## HfSiO4 (I41/amd), Er on Hf's site
DD-RSH-CAM results
remark: a lower state may be missing; a further charge may be stable; this method missed its lab check
lowest stable charge: -1 e

## luzonite Ga3AlAs4 (P-43m), interstitial Cu, an ordered alloy
HSE results
remark: a lower state may be missing; the guest may have taken a host atom's site; a charge may not be stable; a further charge may be stable; this method missed its lab check
lowest stable charge: -1 e

## PbZrO3 (Pbam), Fe on Zr's site
r2SCAN with HSE06 band edges results
remark: a further charge may be stable; a charge may not be stable; this method missed its lab check
lowest stable charge: -4 e

## corundum-type Ga2O3, Ar interstitial
HSE results
remark: the carriers may be the host's own; a lower state may be missing; a further charge may be stable; this method missed its lab check
lowest stable charge: 0.00 e

## GaAl3P4 (P-43m), Pt at the Ga position, chemically ordered alloy
r2SCAN with HSE06 band edges results
lowest stable charge: -2 e

## Zn2SnO4 (P4122), F interstitial
DD-RSH-CAM results
remark: a lower state may be missing; this method missed its lab check
lowest stable charge: -1 e

## cubic BN, Rh at the B position
r2SCAN with HSE06 band edges results
remark: a charge may not be stable
lowest stable charge: -2 e

## Al2SbAs (P-4m2), Cr interstitial, chemically ordered alloy
HSE results
remark: a lower state may be missing; a further charge may be stable; this method missed its lab check
lowest stable charge: 0.00 e

## ScAl7N8 (Cm), Mo interstitial, chemically ordered alloy
HSE results
remark: a lower state may be missing; a charge may not be stable; a further charge may be stable; this method missed its lab check
lowest stable charge: -3 e

## tetragonal BaTiO3, Pd at the Ba position
HSE results
remark: the perfect host is probably unstable at 0 K; a charge may not be stable
lowest stable charge: -2 e

## stibnite Sb2S3, Ga at the Sb position, Wyckoff position 4c, coordinated by 5 S at an average distance of 2.70 Å
DD-RSH-CAM results
remark: a further charge may be stable; a charge may not be stable; a lower state may be missing
lowest stable charge: -2 e

## YAG (Y3Al5O12) (Ia-3d), Ni interstitial
r2SCAN with HSE06 band edges results
remark: a lower state may be missing; a further charge may be stable
lowest stable charge: 0.00 e

## ZnTe (F-43m), Rh on Zn's site
HSE results
lowest stable charge: -1 e

## GaAlSb2 (P-4m2), W at the Al position, chemically ordered alloy
HSE results
remark: a charge may not be stable
lowest stable charge: -1 e

## Si2CN4 (Aea2), Nb at the Si position
r2SCAN with HSE06 band edges results
remark: the carriers may be the host's own; a charge may not be stable; a further charge may be stable; this method missed its lab check
lowest stable charge: -2 e

## B3 AlP, Pt interstitial
HSE results
remark: a lower state may be missing; this method missed its lab check
lowest stable charge: 0.00 e